DFT results

Fe(C6H4O2)3³⁻ (aq), octahedral, sextet, ligand bound by 6 phenolic O; ligand, in any protonation state: catecholate / B3LYP-D4/C-PCM with no outer waters / vibrational ZPE 677.4 kJ mol⁻¹ / number of atoms directly bonded to the iron atom 6
Ga(C3H2O4)3³⁻ (aq), octahedral, singlet, ligand bound by 6 carboxyl O; ligand, in any protonation state: malonate / B3LYP-D4/C-PCM with no outer waters / vibrational ZPE 431.4 kJ mol⁻¹ / number of atoms directly bonded to the gallium atom 6